{"compound": "fluorine incorporated in place of oxygen in an amorphous InGaZnO4 network quenched at 3 kelvin per picosecond", "system": "O site, d(Ga–O) = 1.84, 1.86 Å and d(In–O) = 2.20 Å in the defect-free cell", "method": "HSE06", "remark": "a learned potential made the glass; not checked against measurements; one site in one model", "Fermi level, counted upwards from the conduction band minimum, at which the ion takes two electrons and parts into a neutral O vacancy and a distant ion (charge +1) [eV]": 0.46}